crystal  space group  system  method  result
molybdenum (Mo)  Im-3m, No. 229  periodically ordered alloy containing 1 As_Mo per 16 Mo lattice sites, neutral Mo15As cell of symmetry Pm-3m, in tension along [100], other stresses relaxed  DFT-r2SCAN  transverse strain (along [010], at 1% tensile strain) -0.3 %; transverse strain (along [010], at 2.5% tensile strain) -0.7 %; transverse strain (along [010], at 5% tensile strain) -1.4 %; transverse strain (along [010], at 7.5% tensile strain) -2.1 %; transverse strain (along [010], at 10% tensile strain) -2.9 %; transverse strain (along [010], at 12.5% tensile strain) -3.7 %
tungsten carbide (WC)  P-6m2, No. 187  WC-type structure, in tension along [2-1-13], other stresses relaxed  DFT-r2SCAN  transverse strain (along [01-10], at 1% tensile strain) -0.2 %; transverse strain (along [01-10], at 2.5% tensile strain) -0.6 %; transverse strain (along [01-10], at 5% tensile strain) -1.1 %; transverse strain (along [01-10], at 7.5% tensile strain) -1.5 %; transverse strain (along [01-10], at 10% tensile strain) -2.0 %; transverse strain (along [01-10], at 12.5% tensile strain) -2.4 %